Simulation summary

[r2SCAN] ordered SrMg0.25Zn0.75 (space group Pmm2), Y on the Sr site (next to 2 Mg and 5 Zn), 1 of 16 replaced: density of states within about 0.4 eV of the Fermi energy = 0.824 states/eV per atom
[HSE06] Y4SiGeTe2 (space group P2/m), As on the Te site (site 1 of 2), 1 of 8 replaced: density of states within about 0.4 eV of the Fermi energy = 0.229 states/eV per atom
[LDA] Mg3Ga2GeO8 (space group Cm), neutral O vacancy (site 4 of 8), supercell size: 28 atoms, reference: pure elements (remark: doubtful: it includes the strain energy of another functional's geometry): defect formation enthalpy ΔH_f = 5.99 eV
[PBEsol] TiCoNiAl5 (space group I4mm): density of states within about 0.4 eV of the Fermi energy = 0.422 states/eV per atom, mixing energy relative to TiNi2Al5 and TiCo2Al5 in the I4/mmm structure = 0.087 meV atom⁻¹
[r2SCAN] GaAl3PSb3 (space group R3m): density of states within about 0.4 eV of the Fermi energy = 0.048 states/eV per atom
[PBEsol] Cu2CdGeTe4 (space group I-42m), In on the Cu site, 1 of 8 replaced: calculated electronic gap between occupied and empty levels = 0.000 eV
[HISS] Au5Zn4Al (space group P4/mmm), (110) surface, 8.9 Å film: vacuum work function = 4.82 eV
[PBEsol] Ta7Cr (space group R-3m), neutral B in an interstitial position, 32-atom host supercell: density of states within about 0.4 eV of the Fermi energy = 1.109 states/eV per atom